First-principles data

Calculations on ordered PtSe0.5S1.5 (P-3m1) with LDA (remark: doubtful: it includes the strain energy of another functional's geometry) yield a ΔE_mix vs. P-3m1 PtS2 and P-3m1 PtSe2 of 3.083 meV atom⁻¹.
Calculations on PtSeS (P3m1) with PET-OMat-S (machine-learned potential) (remark: doubtful: it includes the strain energy of another functional's geometry) yield a ΔE_mix vs. P-3m1 PtS2 and P-3m1 PtSe2 of 17.89 meV atom⁻¹.